Computed values

RPBE predicts that orthorhombic TiNiSi (1 0 1) (#62) (slab: large) has a H adsorption energy (RPBE) of -0.79 eV.
RPBE gives MnIr₄ (0 0 1) (#14) a H adsorption energy (RPBE) of -0.21 eV, a RPBE E_ad(CO) of -1.63 eV and a RPBE adsorption energy difference ΔE_H − ΔE_CO of 1.42 eV.
RPBE predicts that the (0001) surface of CoNi2 (P63/mmc) has a H adsorption energy (RPBE) of -0.31 eV.
RPBE predicts that Mn₇Ni₂Al₇ (1 0 8) (#123) has a H adsorption energy (RPBE) of -0.53 eV, a N adsorption energy (RPBE) of -1.06 eV and a ΔE_H* − ΔE_N* (RPBE) of 0.53 eV.
RPBE predicts that NiCu₂Sn₃ (213̄0) (#194) (slab: large) has a H adsorption energy (RPBE) of -0.16 eV, a S adsorption energy (RPBE) of -0.83 eV and a ΔE_H* − ΔE_S* (RPBE) of 0.67 eV.
RPBE gives Y₃Pd₃Ga₈ (0 0 1) (#71) a H adsorption energy (RPBE) of -0.13 eV.
RPBE predicts that ScNi (0 1 0) (#63) has a H adsorption energy (RPBE) of -0.62 eV.
RPBE predicts that ThCr2Si2-type LaNi₂As₂ (1 0 3) has a H adsorption energy (RPBE) of 0.35 eV, a S adsorption energy (RPBE) of -0.88 eV and a ΔE_H* − ΔE_S* (RPBE) of 1.23 eV.
RPBE gives TlCu₆Pd₂₅S₁₄ (0 0 1) (#8) a H adsorption energy (RPBE) of -0.01 eV.
RPBE predicts that the (110) surface of Co2MnGe (Fm-3m) (slab: large) has a H adsorption energy (RPBE) of -0.75 eV, a N adsorption energy (RPBE) of -0.73 eV and a ΔE_H* − ΔE_N* (RPBE) of -0.02 eV.
RPBE predicts that Pd₂Ta₅Mo₂N₆ (0001) (#160) has a H adsorption energy (RPBE) of -0.19 eV, a RPBE E_ad(CO) of -0.97 eV and a RPBE adsorption energy difference ΔE_H − ΔE_CO of 0.77 eV.
RPBE predicts that the (001) surface of Mg18Ni8ZnGaSb8Te12 (Pm) has a H adsorption energy (RPBE) of -0.18 eV.
RPBE predicts that the (201) surface of Mn3ZnGa4 (P4/mmm) (slab: large) has a H adsorption energy (RPBE) of -0.15 eV, a N adsorption energy (RPBE) of 0.18 eV and a ΔE_H* − ΔE_N* (RPBE) of -0.32 eV.
RPBE predicts that Ta₁₆Au₃C₈Sb₃ (0 1 0) (#44) (slab: large) has a H adsorption energy (RPBE) of 0.39 eV.
RPBE gives the (100) surface of Nd3AlBr3 (Pm-3m) a H adsorption energy (RPBE) of -0.13 eV.
RPBE predicts that ScHfAsP (0 0 1) (#129) (slab: large) has a H adsorption energy (RPBE) of 1.02 eV, a RPBE E_ad(CO) of -0.44 eV and a RPBE adsorption energy difference ΔE_H − ΔE_CO of 1.46 eV.
RPBE predicts that the (011) surface of CoP (Pnma) (slab: large) has a H adsorption energy (RPBE) of -0.10 eV.
RPBE predicts that Zn₅Ga₁₆Ge₃As₂₄ (0 0 1) (#3) (slab: large) has a H adsorption energy (RPBE) of -0.48 eV, an O adsorption energy (RPBE) of 0.99 eV and a ΔE_H* − ΔE_O* (RPBE) of -1.47 eV.
RPBE gives the (001) surface of ScTiO (P4/nmm) a H adsorption energy (RPBE) of -0.02 eV.
RPBE gives the (001) surface of Sm3Pd3Ga8 (Immm) a H adsorption energy (RPBE) of -0.14 eV.
RPBE gives NbGaGe (1 1 0) (#43) a H adsorption energy (RPBE) of -0.30 eV.
RPBE gives the (111) surface of NiPdGe (P4/nmm) a H adsorption energy (RPBE) of -0.41 eV, a S adsorption energy (RPBE) of -1.01 eV and a ΔE_H* − ΔE_S* (RPBE) of 0.60 eV.
RPBE gives tetragonal Pt₃Al (1 0 1) (#127) a H adsorption energy (RPBE) of -0.38 eV, a RPBE E_ad(OH) of 0.00 eV and a RPBE adsorption energy difference ΔE_H − ΔE_OH of -0.38 eV.
RPBE gives Cd₂Cr₃IrS₈ (1 0 0) (#212) a H adsorption energy (RPBE) of -0.06 eV.
RPBE predicts that Ti₄CuAl₁₁ (1 1 1) (#139) has a H adsorption energy (RPBE) of -0.45 eV.
RPBE gives Ca₄TeO₇ (0 0 1) (#4) a H adsorption energy (RPBE) of -0.18 eV.
RPBE gives Ti₄N₅ (#2) (slab: large) (remark: −1.02 eV on another face) a H adsorption energy (RPBE) of -0.56 eV.
RPBE gives Fe₃CuAl₄ (1 1 0) (#123) a H adsorption energy (RPBE) of -0.55 eV, a N adsorption energy (RPBE) of -0.74 eV and a ΔE_H* − ΔE_N* (RPBE) of 0.20 eV.
RPBE predicts that Ba₁₂Ru₂O₁₅ (1 0 0) (#12) (slab: large) has a H adsorption energy (RPBE) of -0.16 eV, a RPBE E_ad(CO) of -0.76 eV and a RPBE adsorption energy difference ΔE_H − ΔE_CO of 0.60 eV.
RPBE predicts that Zn₈TeSe₇ (1 1 0) (#216) has a H adsorption energy (RPBE) of 1.82 eV.
RPBE gives Zr₃Ge₂Sb₄ (0 0 1) (#25) (slab: large) a H adsorption energy (RPBE) of 0.05 eV.
RPBE predicts that the (011) surface of Ni2SnSb (Pmma) has a H adsorption energy (RPBE) of -0.32 eV.